Computed values

monoclinic Na2 O7 W2 (P2₁) | r2SCAN meta-GGA | density: 6.41 g/cm³ | energy above competing phases: 6 meV/atom | cohesive energy: 5.78 eV/atom
tetragonal O2 Rh1 (I4/m) | r2SCAN+rVV10 | density: 5.85 g/cm³ | energy above competing phases: 125 meV/atom | cohesive energy: 4.72 eV/atom | states at Fermi level: 0.33 per eV per atom [lab value: O2 Rh1 (tetragonal, P42/mnm): density 7.2 g/cm³ (298 K)]
cubic Fe1 Mn1 Ni1 Si1 (F4̄3m) | r2SCAN meta-GGA | density: 7.36 g/cm³ | energy above competing phases: 44 meV/atom | cohesive energy: 4.65 eV/atom | states at Fermi level: 0.30 per eV per atom
Mo2C8O2NCl4 (P2/m) | r2SCAN+rVV10 | density: 3.31 g/cm³ | energy above competing phases: 65 meV/atom | cohesive energy: 5.93 eV/atom | states at Fermi level: 0.23 per eV per atom